DFT results

A (11-21)-oriented surface of DyRhBi [P-62m] was studied in BEEF-vdW, on RPBE's structures, where its E_ads(H) from BEEF-vdW equals -0.45 eV, its OOH adsorption energy (BEEF-vdW) equals 1.97 eV and its BEEF-vdW adsorption energy of H relative to that of OOH equals -2.42 eV.
CuHg2InSe4 [I-42m] was studied in HSE06+D3, where its theoretical band gap equals 0.37 eV.
Within HSE06+D3, Sr3Bi2Se6 [Cmcm] is found to have an average volume per atom of 28.4 Å³/atom.
MgCd3Se4 [P-43m] was studied in HSE06+D3, where its average volume per atom equals 27.0 Å³/atom.
Within r2SCAN meta-GGA, CuBe35Se36 [Cm] is found to have a largest atomic magnetic moment of 0.33 μ_B, a saturation magnetic polarisation Js of 0.00 T and an energy advantage of parallel spin alignment over the best alternative arrangement of -6 meV per magnetic atom.
TlHP2O7 [P21/c] was studied in r2SCAN+rVV10, where its density equals 4.29 g/cc, its decomposition energy ΔEd (compound minus competing phases) equals 33 meV/atom and its crystal binding energy relative to isolated atoms equals 4.72 eV/atom.
MgZn3O4 [Cm] was studied in HSE06 hybrid DFT, where its n-type Fermi surface complexity factor Nv*K* from HSE06 equals 1, its smallest principal electron effective mass (HSE06) equals 0.29 m₀, its maximum eigenvalue of the electron effective mass tensor at the HSE06 level equals 0.29 m₀, its assured Nv*K* for electrons (HSE06) equals 1, its assured electron DOS mass mde calculated with the HSE06 hybrid functional equals 0.28 m₀ and its min[E_CB2(k) − E_CB1(k)] for k near the CBM (HSE06, up to 5 eV) equals 4.39 eV.
Within r2SCAN meta-GGA, ScFePd6 [Fm-3m] is found to have a magnetic moment per atom of 0.53 μB/atom.
Hg7Zn24SnS32 [Cm] was studied in r2SCANh, where its magnetic moment per atom equals 0.00 μB/atom.
A (1 1 0)-oriented surface of Ca2Pd2Sb [C2/c] was studied in r2SCAN meta-GGA, where its vacuum work function equals 2.34 eV.
Within r2SCAN meta-GGA, interstitial N in Mg2Ag5Sn [Pbam] is found to have a single-atom nitrogen binding energy in the host of -1.03 eV, a V(host + one N atom) − V(host) of 8.4 Å³ and a M_tot(host cell + one N atom) − M_tot(host cell) of 0.00 μ_B.
A dilute Ta solute in W [Im-3m] was studied in r2SCAN meta-GGA, where its solution energy of Ta on the W site equals -0.51 eV, its heat of solution of tantalum on the tungsten sublattice at the solubility limit equals -0.06 eV and its ΔV per Ta-for-W substitution equals 1.7 Å³.
RuIn15Ga16Sb32 [C2] was studied in r2SCAN+rVV10, where its E_f equals -0.16 eV/atom.
A (0 0 1)-oriented surface of VNi4Ge [C2/m] was studied in r2SCAN meta-GGA, where its surface energy γ equals 1.88 J/m².
Within r2SCAN meta-GGA, a (1 1 1)-oriented surface of MgTiAu2 [Fm-3m] is found to have a surface energy γ of 1.29 J/m².
A (1 0 1)-oriented surface of orthorhombic Sb2Se3 [Pnma] was studied in r2SCAN+rVV10, where its surface energy γ equals 0.27 J/m².
Within r2SCAN+rVV10, a (1 1 0)-oriented surface of ZnInAlTe4 [I-4] (remark: may be polar) is found to have a surface energy γ of 0.57 J/m².
TiSn4O10 [P-1] was studied in r2SCAN meta-GGA, where its density equals 6.43 g/cc, its decomposition energy ΔEd (compound minus competing phases) equals 21 meV/atom and its crystal binding energy relative to isolated atoms equals 5.21 eV/atom.
Mg2Cd2TeSe3 [C2] was studied in r2SCAN+rVV10, where its average volume per atom equals 28.7 Å³/atom.
Within r2SCAN meta-GGA, CaAu2Si [Cmcm] is found to have an average formation energy E_f for a vacancy set of 0.87 eV.
Ti2NbC2 [C2/m] was studied in r2SCAN meta-GGA, where its elongation of the equilibrium morphology equals 1.07, its flatness of the Wulff polyhedron equals 1.059, its surface area fraction of the dominant form on the equilibrium crystal shape equals 33 %, its Wulff-averaged surface energy equals 2.12 J/m², its formation energy of a 5-nanometer particle equals -0.550 eV/atom and its sphericity of the Wulff shape equals 0.83.
LiNbO3-type ZnTiO3 [R3c] was studied in the study of doping limits (r2SCAN, against HSE06's band edges), where its n-type doping limit below the conduction band minimum equals 0.91 eV and its p-type Fermi-level pinning energy above the valence-band maximum equals 2.05 eV.
Within r2SCAN meta-GGA, Hf15VO32 [P1] (remark: the magnetic order is undecided) is found to have a magnetic moment per atom of 0.02 μB/atom.
Within r2SCAN+rVV10, MgHg2Cd2Se5 [I-4m2] is found to have a compression modulus of 53 GPa.